At the a thermal average over PBEsol's bands (fitted to HSE06's, with spin-orbit coupling) level, cubic PtSiS (No. 198) (carriers: both) shows a hole conductivity effective mass (HSE06 bands) of 0.369 m₀.

According to a thermal average over PBEsol's bands (fitted to HSE06's, with spin-orbit coupling), hexagonal diamond silicon (carriers: holes) has a hole conductivity effective mass (HSE06 bands) of 0.441 m₀.